Q: What does derived from AMSET without the carriers' screening of phonons (r2SCAN's bands fitted to HSE06's, with spin-orbit coupling), and from the phonons' Boltzmann equation (r2SCAN+rVV10) give for Mg3Te2Se (Cc)?
A: The peak p-type ZT at 600 K with the lattice thermal conductivity scaled from 300 K is 0.073.